| Formula | Case | Theory | Minimum center–ligand bond length r(Zr–C) [Å] | Longest center-to-ligand Zr–C distance [Å] | Zr–O distance (center to ligand) [Å] | θ_min(Cp–Zr–O) [°] | Maximum Cp–Zr–O angle [°] | Smallest O–Zr–O bond angle [°] |
|---|---|---|---|---|---|---|---|---|
| gaseous ZrCp(OH)3 | name: (cyclopentadienyl)trihydroxozirconium | ωB97X-D3(BJ) | 2.518 | 2.529 | 1.947 | 113 | 114 | 105 |